Simulation summary

1. KAlO2 [Pna21]: HSE06 calculated band gap 5.60 eV
2. Cs3KBeBi2 [R3m]: r2SCAN calculated band gap 1.04 eV
3. K2SrOsO6 [Fm-3m]: HSE06 calculated band gap 2.07 eV
4. Lu2S3 [R-3]: MS-B86bl calculated band gap 2.55 eV [measured: Lu2S3 (corundum, R-3c): band gap = 3.18 eV]